Relaxed structures from a DFT study of W on Si's site at the C core of the Lomer edge dislocation in SiC (F-43m)

They can include metastable forms and reference structures, such as a clean host or a free molecule. Learned potentials proposed many of the starting structures, and made any amorphous part.

The defect in the dipole's cell (C280Si279W, charge +2), relaxed in r2SCAN:
560
Lattice="15.3561 -15.482 -1.5404 15.3562 15.482 1.5401 0 0 12.3218" pbc="T T T"
Si 15.313 -13.822 -0.001
C 13.914 -12.655 -0.001
C 16.967 -12.727 -0.001
Si 15.748 -9.402 -0.001
Si 18.829 -9.448 -0.001
Si 12.738 -9.323 -0.001
Si 9.73 -9.209 -0.001
C 20.436 -8.359 -0.001
C 14.278 -8.267 -0.001
C 17.316 -8.308 -0.001
C 8.186 -8.199 -0.001
C 11.271 -8.209 -0.001
Si 6.651 -5.161 -0.001
Si 9.727 -5.163 -0.001
Si 12.735 -5.076 -0.001
Si 15.734 -4.998 -0.001
Si 18.831 -4.962 -0.002
Si 21.981 -4.893 -0.002
Si 25.13 -4.883 -0.002
C 8.191 -4.177 -0.001
C 5.181 -4.059 -0.001
C 11.201 -4.058 -0.001
C 14.17 -3.905 -0.001
C 17.22 -3.866 -0.002
C 20.352 -3.804 -0.003
C 26.752 -3.792 -0.001
C 23.553 -3.7 -0.002
Si 7.037 -1.04 -0.001
Si 9.338 -1.04 -0.002
Si 4.175 -0.679 -0.001
Si 12.191 -0.678 0
Si 1.125 -0.584 -0.001
Si 15.223 -0.61 -0.009
Si 18.428 -0.582 -0.018
Si 28.735 -0.516 -0.001
Si 21.588 -0.39 -0.005
Si 25.544 -0.367 -0.001
C 15.066 -14.908 1.539
Si 14.074 -11.567 1.539
Si 17.123 -11.636 1.539
C 18.761 -10.564 1.539
C 15.664 -10.492 1.539
C 12.677 -10.376 1.539
Si 8.189 -7.185 1.539
Si 11.274 -7.189 1.539
Si 14.288 -7.201 1.539
Si 17.328 -7.201 1.539
Si 20.441 -7.213 1.539
Si 23.549 -7.213 1.539
C 6.641 -6.179 1.539
C 9.736 -6.178 1.539
C 12.781 -6.119 1.539
C 15.791 -6.085 1.539
C 18.872 -6.081 1.539
C 21.995 -6.043 1.539
Si 8.19 -3.175 1.539
Si 5.253 -3.016 1.539
Si 11.125 -3.019 1.539
Si 14.036 -2.832 1.539
Si 17.11 -2.78 1.539
Si 20.288 -2.696 1.539
Si 26.839 -2.667 1.539
Si 23.568 -2.55 1.539
C 6.776 -2.048 1.539
C 9.608 -2.047 1.539
C 3.932 -1.76 1.539
C 12.451 -1.755 1.539
C 15.472 -1.667 1.539
C 18.581 -1.637 1.539
C 28.53 -1.612 1.539
C 21.788 -1.495 1.539
C 25.32 -1.483 1.539
Si 6.227 1.43 1.539
Si 10.119 1.436 1.539
Si 3.045 1.595 1.539
Si 13.272 1.612 1.539
W 16.314 1.604 1.54
Si 19.499 1.684 1.539
Si 27.649 1.757 1.539
Si 22.262 2.072 1.539
Si 24.835 2.085 1.539
C 8.199 2.406 1.539
C 4.78 2.653 1.539
C 11.581 2.664 1.539
C 14.68 2.849 1.539
C 17.793 2.811 1.539
C 20.684 3.035 1.539
C 26.384 3.047 1.539
C 23.535 3.319 1.539
Si 6.624 5.939 1.539
Si 9.751 5.948 1.539
Si 12.893 6.057 1.539
Si 15.976 6.103 1.539
Si 18.988 6.167 1.539
Si 22.002 6.272 1.539
C 8.19 7.107 1.539
C 11.297 7.133 1.539
C 14.414 7.181 1.539
C 17.452 7.218 1.539
C 20.457 7.269 1.539
Si 18.999 10.413 1.539
Si 12.914 10.537 1.539
Si 16.002 10.498 1.539
C 14.518 11.622 1.539
C 17.569 11.576 1.539
Si 15.313 -13.822 3.08
C 13.915 -12.655 3.079
C 16.968 -12.727 3.079
Si 15.748 -9.402 3.079
Si 18.829 -9.448 3.079
Si 12.739 -9.322 3.079
Si 9.73 -9.21 3.079
C 20.436 -8.359 3.079
C 14.278 -8.267 3.079
C 17.316 -8.308 3.079
C 8.187 -8.199 3.078
C 11.272 -8.209 3.079
Si 6.651 -5.162 3.079
Si 9.727 -5.163 3.079
Si 12.735 -5.076 3.079
Si 15.734 -4.998 3.08
Si 18.831 -4.962 3.08
Si 21.981 -4.893 3.081
Si 25.13 -4.883 3.08
C 8.191 -4.177 3.079
C 5.181 -4.059 3.079
C 11.201 -4.058 3.079
C 14.17 -3.905 3.08
C 17.22 -3.866 3.08
C 20.352 -3.804 3.082
C 26.752 -3.791 3.079
C 23.553 -3.7 3.08
Si 7.037 -1.04 3.08
Si 9.338 -1.04 3.08
Si 4.175 -0.679 3.08
Si 12.191 -0.678 3.079
Si 1.125 -0.584 3.08
Si 15.223 -0.611 3.087
Si 18.428 -0.582 3.097
Si 28.735 -0.516 3.079
Si 21.588 -0.39 3.084
Si 25.544 -0.366 3.08
C 5.897 0.375 3.08
C 10.482 0.38 3.079
C 2.798 0.513 3.08
C 13.584 0.527 3.074
C 16.728 0.533 3.142
C 19.776 0.653 3.089
C 27.326 0.671 3.079
C 22.731 1.06 3.081
C 24.366 1.067 3.079
Si 8.188 3.575 3.08
Si 4.907 3.757 3.08
Si 11.453 3.771 3.087
Si 14.567 3.902 3.115
Si 17.627 3.95 3.132
Si 20.608 4.092 3.084
Si 26.479 4.098 3.08
Si 23.543 4.285 3.081
C 6.6 4.777 3.079
C 9.778 4.785 3.08
C 12.951 4.942 3.089
C 16.052 5.004 3.085
C 19.044 5.095 3.073
C 22.006 5.262 3.078
C 25.072 5.266 3.079
Si 11.297 8.284 3.081
Si 14.405 8.299 3.081
Si 17.445 8.293 3.08
Si 20.459 8.296 3.079
C 9.747 9.444 3.08
C 12.865 9.409 3.08
C 15.944 9.401 3.08
C 18.955 9.363 3.079
Si 14.638 12.725 3.079
Si 17.692 12.661 3.079
C 16.268 13.811 3.079
C 15.066 -14.908 4.62
Si 14.074 -11.567 4.62
Si 17.123 -11.636 4.62
C 18.762 -10.564 4.62
C 15.665 -10.492 4.62
C 12.679 -10.376 4.62
Si 8.189 -7.185 4.619
Si 11.274 -7.189 4.619
Si 14.288 -7.201 4.62
Si 17.328 -7.2 4.62
Si 20.441 -7.213 4.62
Si 23.549 -7.213 4.621
C 6.642 -6.179 4.619
C 9.737 -6.178 4.619
C 12.781 -6.119 4.619
C 15.79 -6.085 4.62
C 18.871 -6.081 4.62
C 21.995 -6.043 4.621
Si 8.19 -3.176 4.62
Si 5.253 -3.016 4.62
Si 11.125 -3.018 4.619
Si 14.036 -2.827 4.62
Si 17.107 -2.777 4.623
Si 20.281 -2.691 4.627
Si 26.838 -2.667 4.62
Si 23.564 -2.547 4.622
C 6.775 -2.049 4.619
C 9.607 -2.048 4.62
C 3.932 -1.76 4.62
C 12.45 -1.753 4.618
C 15.472 -1.667 4.624
C 18.579 -1.638 4.634
C 28.53 -1.612 4.619
C 21.783 -1.493 4.623
C 25.319 -1.483 4.62
Si 6.229 1.43 4.62
Si 10.131 1.437 4.622
Si 3.046 1.595 4.62
Si 13.312 1.605 4.629
Si 19.447 1.75 4.628
Si 27.65 1.756 4.62
Si 22.26 2.08 4.622
Si 24.837 2.084 4.621
C 8.198 2.406 4.62
C 4.78 2.653 4.62
C 11.595 2.657 4.62
C 14.755 2.764 4.623
C 17.812 2.826 4.625
C 20.699 3.04 4.62
C 26.387 3.047 4.62
C 23.542 3.319 4.62
Si 6.625 5.939 4.62
Si 9.752 5.948 4.622
Si 12.893 6.058 4.63
Si 15.978 6.105 4.632
Si 18.992 6.167 4.625
Si 22.003 6.272 4.619
C 8.191 7.107 4.62
C 11.297 7.135 4.623
C 14.414 7.184 4.623
C 17.455 7.219 4.62
C 20.46 7.269 4.617
Si 18.999 10.413 4.62
Si 12.915 10.537 4.62
Si 16.002 10.498 4.62
C 14.519 11.623 4.62
C 17.569 11.576 4.62
Si 16.402 1.688 4.679
Si 15.314 -13.822 6.16
C 13.916 -12.655 6.16
C 16.968 -12.727 6.16
Si 15.748 -9.402 6.16
Si 18.829 -9.448 6.16
Si 12.739 -9.322 6.16
Si 9.732 -9.209 6.16
C 20.436 -8.359 6.16
C 14.278 -8.266 6.16
C 17.316 -8.308 6.16
C 8.189 -8.197 6.16
C 11.273 -8.208 6.16
Si 6.651 -5.163 6.16
Si 9.727 -5.163 6.16
Si 12.735 -5.074 6.159
Si 15.733 -4.997 6.16
Si 18.828 -4.96 6.161
Si 21.978 -4.891 6.162
Si 25.128 -4.881 6.16
C 8.19 -4.178 6.16
C 5.182 -4.059 6.16
C 11.2 -4.058 6.159
C 14.169 -3.904 6.159
C 17.218 -3.866 6.162
C 20.349 -3.803 6.164
C 26.751 -3.791 6.16
C 23.551 -3.698 6.161
Si 7.037 -1.04 6.16
Si 9.336 -1.04 6.16
Si 4.176 -0.679 6.16
Si 12.189 -0.676 6.162
Si 1.125 -0.583 6.16
Si 15.238 -0.583 6.169
Si 18.365 -0.528 6.166
Si 28.734 -0.516 6.16
Si 21.564 -0.375 6.162
Si 25.542 -0.366 6.16
C 5.897 0.375 6.16
C 10.478 0.378 6.16
C 2.798 0.513 6.16
C 13.573 0.517 6.16
C 16.658 0.572 6.17
C 19.758 0.668 6.161
C 27.326 0.671 6.16
C 22.727 1.063 6.161
C 24.364 1.066 6.16
Si 8.19 3.575 6.16
Si 4.907 3.757 6.16
Si 11.463 3.765 6.163
Si 14.599 3.865 6.17
Si 17.656 3.93 6.173
Si 20.613 4.098 6.162
Si 26.481 4.098 6.16
Si 23.547 4.286 6.161
C 6.601 4.777 6.16
C 9.782 4.783 6.16
C 12.969 4.926 6.161
C 16.065 4.996 6.162
C 19.055 5.106 6.16
C 22.013 5.266 6.16
C 25.075 5.268 6.16
Si 11.297 8.284 6.162
Si 14.406 8.3 6.163
Si 17.447 8.293 6.162
Si 20.461 8.296 6.159
C 9.746 9.445 6.161
C 12.865 9.41 6.161
C 15.946 9.402 6.16
C 18.957 9.364 6.159
Si 14.638 12.725 6.16
Si 17.692 12.661 6.16
C 16.268 13.811 6.16
C 15.066 -14.908 7.7
Si 14.074 -11.567 7.7
Si 17.123 -11.636 7.7
C 18.761 -10.564 7.7
C 15.665 -10.492 7.7
C 12.679 -10.376 7.7
Si 8.19 -7.185 7.701
Si 11.274 -7.188 7.7
Si 14.288 -7.201 7.7
Si 17.327 -7.2 7.7
Si 20.44 -7.213 7.7
Si 23.549 -7.213 7.7
C 6.642 -6.179 7.701
C 9.737 -6.177 7.701
C 12.782 -6.117 7.7
C 15.79 -6.085 7.7
C 18.871 -6.081 7.7
C 21.995 -6.044 7.7
Si 8.188 -3.175 7.7
Si 5.252 -3.017 7.7
Si 11.124 -3.018 7.7
Si 14.037 -2.825 7.7
Si 17.098 -2.768 7.7
Si 20.268 -2.679 7.7
Si 26.836 -2.666 7.7
Si 23.558 -2.544 7.7
C 6.774 -2.049 7.7
C 9.605 -2.049 7.7
C 3.931 -1.76 7.7
C 12.446 -1.756 7.7
C 15.464 -1.672 7.7
C 18.56 -1.619 7.7
C 28.529 -1.612 7.7
C 21.775 -1.487 7.7
C 25.318 -1.482 7.7
Si 6.23 1.431 7.7
Si 10.132 1.437 7.7
Si 3.046 1.595 7.7
Si 13.316 1.603 7.7
Si 16.408 1.671 7.7
Si 19.441 1.755 7.7
Si 27.65 1.756 7.7
Si 22.259 2.082 7.7
Si 24.836 2.084 7.7
C 8.197 2.406 7.7
C 4.78 2.653 7.7
C 11.595 2.656 7.7
C 14.757 2.76 7.7
C 17.812 2.828 7.7
C 20.7 3.043 7.7
C 26.387 3.046 7.7
C 23.543 3.319 7.7
Si 6.626 5.939 7.7
Si 9.755 5.946 7.7
Si 12.901 6.049 7.7
Si 15.982 6.097 7.7
Si 18.997 6.168 7.7
Si 22.006 6.274 7.7
C 8.192 7.106 7.7
C 11.301 7.131 7.7
C 14.418 7.182 7.7
C 17.457 7.219 7.7
C 20.463 7.273 7.7
Si 18.999 10.413 7.7
Si 12.914 10.539 7.7
Si 16.002 10.498 7.7
C 14.518 11.623 7.7
C 17.57 11.576 7.7
Si 15.313 -13.822 9.24
C 13.915 -12.655 9.24
C 16.968 -12.727 9.24
Si 15.748 -9.402 9.24
Si 18.829 -9.448 9.24
Si 12.739 -9.322 9.24
Si 9.731 -9.209 9.24
C 20.435 -8.359 9.24
C 14.278 -8.267 9.24
C 17.315 -8.308 9.24
C 8.187 -8.198 9.242
C 11.272 -8.209 9.241
Si 6.651 -5.162 9.241
Si 9.727 -5.163 9.241
Si 12.735 -5.074 9.241
Si 15.733 -4.997 9.24
Si 18.828 -4.96 9.239
Si 21.978 -4.891 9.238
Si 25.129 -4.882 9.239
C 8.19 -4.177 9.241
C 5.181 -4.059 9.241
C 11.2 -4.057 9.241
C 14.169 -3.904 9.241
C 17.218 -3.866 9.238
C 20.349 -3.803 9.237
C 26.751 -3.791 9.24
C 23.551 -3.699 9.239
Si 7.037 -1.04 9.24
Si 9.336 -1.04 9.24
Si 4.176 -0.679 9.24
Si 12.189 -0.676 9.239
Si 1.125 -0.583 9.24
Si 15.238 -0.583 9.231
Si 18.365 -0.528 9.235
Si 28.734 -0.516 9.24
Si 21.564 -0.375 9.239
Si 25.542 -0.366 9.24
C 5.897 0.375 9.24
C 10.478 0.378 9.24
C 2.798 0.513 9.24
C 13.573 0.517 9.24
C 16.658 0.572 9.231
C 19.758 0.668 9.24
C 27.326 0.671 9.24
C 22.727 1.063 9.24
C 24.364 1.066 9.24
Si 8.19 3.575 9.24
Si 4.907 3.757 9.24
Si 11.463 3.765 9.238
Si 14.599 3.865 9.23
Si 17.656 3.93 9.228
Si 20.613 4.098 9.239
Si 26.481 4.099 9.24
Si 23.547 4.286 9.24
C 6.6 4.777 9.24
C 9.782 4.783 9.24
C 12.969 4.926 9.239
C 16.065 4.996 9.239
C 19.055 5.106 9.241
C 22.013 5.266 9.241
C 25.075 5.268 9.24
Si 11.297 8.284 9.238
Si 14.406 8.3 9.238
Si 17.446 8.293 9.239
Si 20.46 8.296 9.241
C 9.746 9.445 9.239
C 12.865 9.41 9.24
C 15.946 9.402 9.24
C 18.956 9.364 9.241
Si 14.638 12.726 9.24
Si 17.692 12.661 9.24
C 16.268 13.811 9.24
Si 16.402 1.688 10.722
C 15.066 -14.908 10.781
Si 14.073 -11.567 10.78
Si 17.123 -11.636 10.78
C 18.761 -10.564 10.78
C 15.664 -10.492 10.781
C 12.677 -10.376 10.781
Si 8.189 -7.185 10.781
Si 11.274 -7.189 10.781
Si 14.288 -7.201 10.781
Si 17.327 -7.2 10.78
Si 20.441 -7.213 10.78
Si 23.549 -7.213 10.78
C 6.641 -6.179 10.782
C 9.736 -6.178 10.781
C 12.781 -6.119 10.781
C 15.79 -6.085 10.78
C 18.871 -6.081 10.78
C 21.995 -6.043 10.779
Si 8.19 -3.175 10.781
Si 5.253 -3.016 10.781
Si 11.125 -3.017 10.781
Si 14.037 -2.827 10.781
Si 17.107 -2.777 10.777
Si 20.281 -2.691 10.774
Si 26.838 -2.667 10.78
Si 23.564 -2.548 10.779
C 6.775 -2.048 10.781
C 9.607 -2.047 10.781
C 3.931 -1.76 10.781
C 12.45 -1.753 10.783
C 15.472 -1.667 10.776
C 18.579 -1.638 10.767
C 28.529 -1.612 10.78
C 21.783 -1.493 10.777
C 25.319 -1.483 10.78
Si 6.229 1.43 10.78
Si 10.131 1.437 10.779
Si 3.046 1.595 10.78
Si 13.312 1.605 10.771
Si 19.447 1.75 10.772
Si 27.65 1.756 10.78
Si 22.26 2.08 10.778
Si 24.837 2.084 10.779
C 8.198 2.406 10.781
C 4.78 2.653 10.781
C 11.595 2.657 10.781
C 14.755 2.764 10.778
C 17.812 2.826 10.776
C 20.699 3.04 10.781
C 26.387 3.047 10.78
C 23.542 3.319 10.78
Si 6.625 5.939 10.78
Si 9.752 5.948 10.778
Si 12.893 6.058 10.77
Si 15.978 6.105 10.769
Si 18.992 6.167 10.776
Si 22.004 6.272 10.781
C 8.191 7.107 10.78
C 11.296 7.135 10.777
C 14.414 7.184 10.778
C 17.455 7.219 10.78
C 20.46 7.269 10.784
Si 18.999 10.413 10.781
Si 12.914 10.538 10.78
Si 16.002 10.498 10.78
C 14.518 11.623 10.781
C 17.569 11.576 10.781
C 5.897 0.375 12.321
C 10.482 0.38 12.322
C 2.798 0.513 12.321
C 13.584 0.527 12.326
C 16.728 0.534 12.259
C 19.775 0.653 12.312
C 27.326 0.671 12.321
C 22.731 1.06 12.319
C 24.367 1.067 12.321
Si 8.188 3.575 12.32
Si 4.907 3.757 12.321
Si 11.453 3.771 12.313
Si 14.567 3.902 12.285
Si 17.627 3.95 12.268
Si 20.608 4.092 12.317
Si 26.479 4.099 12.32
Si 23.543 4.285 12.319
C 6.6 4.777 12.321
C 9.778 4.785 12.32
C 12.951 4.942 12.311
C 16.052 5.004 12.316
C 19.044 5.095 12.327
C 22.006 5.262 12.322
C 25.072 5.267 12.321
Si 11.297 8.284 12.319
Si 14.405 8.299 12.319
Si 17.445 8.293 12.32
Si 20.459 8.296 12.322
C 9.746 9.444 12.32
C 12.865 9.409 12.321
C 15.944 9.401 12.321
C 18.955 9.364 12.321
Si 14.638 12.725 12.321
Si 17.692 12.661 12.321
C 16.268 13.811 12.321
